- Ga$_{0.5}$In$_{0.5}$P/In$_{0.0625}$Al$_{0.125}$Ga$_{0.8125}$P heterostructure grown on GaAs(001): HSE06 + SOC CBO (In0.0625Al0.125Ga0.8125P relative to Ga0.5In0.5P) -0.124 eV, VBO (Ga0.5In0.5P relative to In0.0625Al0.125Ga0.8125P) -0.0983 eV, calculated E$_g$(Ga0.5In0.5P) 1.94 eV, calculated E$_g$(In$_{0.0625}$Al$_{0.125}$Ga$_{0.8125}$P) 1.72 eV